{"formula": "ordered Ga₀.₂₅Al₀.₇₅N", "sg": "P3m1", "case": "+0.8% uniaxial strain along [0001]", "xc": "DFT (LDA)", "lowest optical phonon at the zone centre (negative if imaginary) [cm⁻¹]": 130.9}
{"formula": "wurtzite cadmium sulfide", "sg": "P6₃mc", "case": "+2% biaxial strain in the (0001) plane", "xc": "DFT-PBEsol", "lowest optical phonon at the zone centre (negative if imaginary) [cm⁻¹]": 43.70}
{"formula": "Co₂PtNi", "sg": "C2/m", "xc": "EAM (force field)", "lowest optical phonon at the zone centre (negative if imaginary) [cm⁻¹]": 105.1}
{"formula": "rutile-type ruthenium dioxide", "xc": "DFT-PBE", "lowest optical phonon at the zone centre (negative if imaginary) [cm⁻¹]": 169.1}
{"formula": "ordered Ge₀.₁₂₅Si₀.₈₇₅", "sg": "Pm", "xc": "DFT-PBEsol", "lowest optical phonon at the zone centre (negative if imaginary) [cm⁻¹]": 80.46}
{"formula": "RuRhAl₂", "sg": "P4/mmm", "case": "-2% uniaxial strain along [110]", "xc": "DFT-PBE", "lowest optical phonon at the zone centre (negative if imaginary) [cm⁻¹]": 133.4}
{"formula": "RbZrBr3", "sg": "P63/mmc", "xc": "PET-OMat-S (machine-learned potential)", "lowest optical phonon at the zone centre (negative if imaginary) [cm⁻¹]": -39.54}
{"formula": "tin diselenide", "case": "2D form", "xc": "DFT (LDA)", "lowest optical phonon at the zone centre (negative if imaginary) [cm⁻¹]": 111.5}
{"formula": "Zr2W3N5", "sg": "I4/mmm", "xc": "PET-OMat-S (machine-learned potential)", "lowest optical phonon at the zone centre (negative if imaginary) [cm⁻¹]": -201.9}
{"formula": "SnPtS4", "sg": "P2/m", "xc": "PET-MAD-S 1.6+D3(BJ) (machine-learned potential)", "lowest optical phonon at the zone centre (negative if imaginary) [cm⁻¹]": 102.0}
{"formula": "Ga₂SiTe", "sg": "P3m1", "case": "+2% biaxial strain in the (0001) plane", "xc": "PET-OMat-S+D3(BJ) (machine-learned potential)", "lowest optical phonon at the zone centre (negative if imaginary) [cm⁻¹]": 45.10}
{"formula": "Mg₂HfZrO₆", "sg": "Fm3̄m", "xc": "MACE-MPA-0 (machine-learned potential)", "lowest optical phonon at the zone centre (negative if imaginary) [cm⁻¹]": -310.1}
{"formula": "CuPt-ordered In₀.₅Ga₀.₅Sb", "sg": "R3m", "case": "+2% biaxial strain in the (0001) plane", "xc": "DFT-PBEsol", "lowest optical phonon at the zone centre (negative if imaginary) [cm⁻¹]": 34.93}
{"formula": "germanium monosulfide", "case": "2D form", "xc": "DFT-PBE", "remark": "doubtful: it relaxed to a cell whose proportions differ from the given one's by over 8%", "lowest optical phonon at the zone centre (negative if imaginary) [cm⁻¹]": 86.81}
{"formula": "ordered Mg₀.₆₂₅Zn₀.₃₇₅Se", "sg": "R3m", "xc": "MACE-MPA-0 (machine-learned potential)", "lowest optical phonon at the zone centre (negative if imaginary) [cm⁻¹]": -77.35}
{"formula": "Sr4As3", "sg": "I-43d", "xc": "PET-OMat-S (machine-learned potential)", "lowest optical phonon at the zone centre (negative if imaginary) [cm⁻¹]": 57.17}
{"formula": "TaP", "sg": "I41md", "case": "-2.4% uniaxial strain along [100]", "xc": "DFT (LDA)", "lowest optical phonon at the zone centre (negative if imaginary) [cm⁻¹]": 145.3}
{"formula": "PbVGe₂", "sg": "P4/mmm", "xc": "PET-OMat-S (machine-learned potential)", "lowest optical phonon at the zone centre (negative if imaginary) [cm⁻¹]": -50.06}
{"formula": "TaLuS2", "sg": "P-6m2", "xc": "PET-OMAD-S (machine-learned potential)", "lowest optical phonon at the zone centre (negative if imaginary) [cm⁻¹]": -49.62}
{"formula": "BaAlSiH", "sg": "P3m1", "case": "+3% biaxial strain in the (10-10) plane", "xc": "PBEsol+D3(BJ)", "lowest optical phonon at the zone centre (negative if imaginary) [cm⁻¹]": 143.4}
{"formula": "L12 NiPt3", "sg": "Pm-3m", "xc": "EAM (force field)", "remark": "not the ground state", "lowest optical phonon at the zone centre (negative if imaginary) [cm⁻¹]": 105.8}
{"formula": "hexagonal-diamond Ge", "sg": "P63/mmc", "xc": "AM05", "lowest optical phonon at the zone centre (negative if imaginary) [cm⁻¹]": 50.20}
{"formula": "ordered Ge₀.₇₅Si₀.₂₅", "sg": "R3m", "case": "+2.4% shear strain between [0001] and [11-20]", "xc": "PET-OMat-S (machine-learned potential)", "lowest optical phonon at the zone centre (negative if imaginary) [cm⁻¹]": 65.25}
{"formula": "Pb₃Si", "sg": "R3m", "xc": "MACE-MPA-0 (machine-learned potential)", "lowest optical phonon at the zone centre (negative if imaginary) [cm⁻¹]": 28.35}
{"formula": "Sc₂InN₃", "sg": "P4/mmm", "xc": "DFT-PBEsol", "lowest optical phonon at the zone centre (negative if imaginary) [cm⁻¹]": 90.95}
{"formula": "ordered In₀.₅Ga₀.₅S", "sg": "P6̄m2", "xc": "PBE+D3(BJ)", "lowest optical phonon at the zone centre (negative if imaginary) [cm⁻¹]": 13.24}
{"formula": "Cd₃SSeTe", "sg": "P3m1", "xc": "SevenNet-0 (machine-learned potential)", "lowest optical phonon at the zone centre (negative if imaginary) [cm⁻¹]": -34.09}
{"formula": "Ga₂CS", "sg": "R3m", "case": "+1% uniaxial strain along [0001]", "xc": "PET-OMat-S (machine-learned potential)", "lowest optical phonon at the zone centre (negative if imaginary) [cm⁻¹]": 95.99}
{"formula": "BeCd₂HgSe₄", "sg": "Pm", "xc": "PET-OMAD-S (machine-learned potential)", "lowest optical phonon at the zone centre (negative if imaginary) [cm⁻¹]": 25.46}
{"formula": "Sr₂ZrSnO₆", "sg": "Fm3̄m", "xc": "MACE-MPA-0 (machine-learned potential)", "lowest optical phonon at the zone centre (negative if imaginary) [cm⁻¹]": -165.6}
{"formula": "ordered Ta₀.₅Nb₀.₅N", "sg": "P6̄", "xc": "MACE-MPA-0 (machine-learned potential)", "lowest optical phonon at the zone centre (negative if imaginary) [cm⁻¹]": 42.05}
{"formula": "delafossite CuRhO2", "sg": "R-3m", "case": "+0.75% shear strain between [0001] and [1-100]", "xc": "DFT-PBEsol", "lowest optical phonon at the zone centre (negative if imaginary) [cm⁻¹]": 135.6}